First-principles data

1. Cd2SnSiBi4 (I-4, no. 82): TASK electronic density of states near the Fermi level (within about 0.2 eV) 0.019 states/eV per atom
2. Co2Si (Fm-3m, no. 225): r2SCAN (remark: doubtful) near-EF spin polarization -28.71 %, largest atomic spin magnetic moment 0.231 μ_B
3. Zn3CdTe2S2 (Amm2, no. 38): mTASK reciprocal of the direction-averaged inverse hole effective mass 0.388 m_0
4. Cd3Hg2STe4 (R3m): PET-OMAD-S+D3(BJ) (machine-learned potential) lowest zone-center optical phonon frequency (negative if imaginary) 14.58 cm-1
5. Ga2In2BSb5 (I-4m2, no. 119): PBEsol Debye characteristic temperature from elastic data 229.1 K
6. PbGe5 (Imm2, no. 44): HSEsol mean atomic volume 24.8 Å³ per atom
7. Ag3AsSe4 (P-43m, no. 215): PBEsol (remark: without LO-TO splitting) highest Γ-point phonon frequency 219 cm-1
8. Ba2GeS4 (P2_1/m, no. 11): PBEsol lowest zone-center optical phonon frequency (negative if imaginary) 50.39 cm-1
9. Heusler InNi2Mg (Fm-3m, no. 225): TM electronic density of states near the Fermi level (within about 0.2 eV) 0.600 states/eV per atom, mean carrier speed at the Fermi energy 5.639 10⁵ m/s
10. Au2Rb5CsBr4 (C2/m, no. 12), -1.5% (001) biaxial strain: PET-OMAD-S (machine-learned potential) mean atomic volume 40.7 Å³ per atom
11. Rb2K3NaO2Te (Pmm2): r2SCAN (remark: doubtful) ε∞ (isotropic average) 3.320, directionally averaged long-wavelength refractive index 1.822
12. BaCdCu2Hg (F222): PBEsol (remark: doubtful) lattice parameter c 11.24 Å